Computed values

CuAl2 (space group I4/mcm), randomly placed Pt atoms on Cu sites, 2.9 per 100 lattice sites, or 9% of the Cu sites by DFT (PBEsol) -> density 4.88 g/cm³, volume dilatation referred to a perfect lattice of as many sites (uncertain by no less than 0.5 percentage points) 0.9 %
solid Pd(C11H5F6N2)(hfac) (C11H5F6N2 has SMILES FC(F)(F)c1cc(C(F)(F)F)c(-c2ccccn2)[n-]1), molecular crystal, sp. gr. P-1, Z(primitive) = 8 by rev-vdW-DF2 -> density 2.136 g/cm³
iridium (space group Fm-3m), chlorine atoms randomly occupying iridium lattice sites, 2.9 for every 100 atomic sites of the perfect crystal by DFT (PBEsol) -> density 22.0 g/cm³, volume dilatation referred to a perfect lattice of as many sites (uncertain by no less than 0.5 percentage points) 0.6 %